Task: estimate the HSE result for the Zn_{Al}–F_{O} pair in sapphire (aluminum oxide) (charge +1, spin 1/2, about C1 symmetry, nucleus: O with 3 Al at 1.91 to 2.00 Å, with the most spin).
Answer: ¹⁷O A-tensor eigenvalue of smallest magnitude 61.9 MHz, intermediate-magnitude principal value of the ¹⁷O hyperfine tensor 62.0 MHz, oxygen-17 hyperfine interaction tensor eigenvalue farthest from zero -271 MHz and core correction A1c to the ¹⁷O Fermi-contact hyperfine coupling 93.7 MHz

Task: estimate the HSE result for the La_{Zr}–La_{Zr} pair in monoclinic zirconium dioxide in P2_1/c (charge -1, spin 1/2, about C1 symmetry, nucleus: O with 3 Zr at 2.05 to 2.18 Å, 2.84 Å from the atom with the most spin) (remark: this charge is never the stable one).
Answer: ¹⁷O A-tensor eigenvalue of smallest magnitude -0.86 MHz, intermediate-magnitude principal value of the ¹⁷O hyperfine tensor -1.04 MHz, oxygen-17 hyperfine interaction tensor eigenvalue farthest from zero -15.8 MHz and core correction A1c to the ¹⁷O Fermi-contact hyperfine coupling 4.02 MHz

Task: estimate the HSE result for the W_{Hf}–Sn_{Hf} pair in monoclinic hafnia (charge 0, spin 1, about C1 symmetry, nucleus: O with 1 W at 2.04 Å, 1 Hf at 2.05 Å and 1 Sn at 2.10 Å, 2.04 Å from the atom with the most spin).
Answer: ¹⁷O A-tensor eigenvalue of smallest magnitude 4.70 MHz, intermediate-magnitude principal value of the ¹⁷O hyperfine tensor -6.49 MHz, oxygen-17 hyperfine interaction tensor eigenvalue farthest from zero 7.13 MHz and core correction A1c to the ¹⁷O Fermi-contact hyperfine coupling 2.18 MHz